cubic Ag3Hf in Pm-3m, cubic, in the VAg3 lattice
functional: rev-vdW-DF2
calculated energy gap: 0.00 eV

tetragonal IrLaMgGe2 in I-4m2, tetragonal, ε_[001] = +2.4%, uniaxial
functional: HSE06
calculated energy gap: 0.00 eV